Simulation summary

With WC, we obtain for L12 VPd3 (+4.5% uniaxial deformation along [001], cell otherwise fixed) a net magnetic moment of 0.33 μB per atom.

With GGA-PBEsol, we obtain for LaSn2BiO6 [R-3] ([11-20] axis strained uniaxially by +1.5%) a mean electron effective mass of 0.97 electron masses.

Calculations on ZrFeOs2B2 [Cmmm] (spins parallel) with r²SCAN yield a density of states within about 0.4 eV of the Fermi level of 0.456 states/eV per atom, a spin polarisation near the Fermi level of -17.31 % and a largest spin moment on one atom of 2.136 μB.

With r²SCAN, we obtain for Rh5Cu2 [Immm] (remark: doubtful: the average over energy may be far from the value at the Fermi level itself, and can even change the other way) a density of states within about 0.2 eV of the Fermi level of 1.257 states/eV per atom.

With BLYP, we obtain for TaOsP [Pnma] a density of states within about 0.4 eV of the Fermi level of 0.392 states/eV per atom.

With OFR2, we obtain for Cr2B3 [Cmcm] a theoretical band gap of 0.00 eV.

With GGA-PBEsol, we obtain for In4GaPSb4 [R3m] a theoretical band gap of 0.00 eV.

With PET-OMAD-S (machine-learned potential), we obtain for Ga2AlPAs2 [Imm2] a formation energy of -0.38 eV per atom.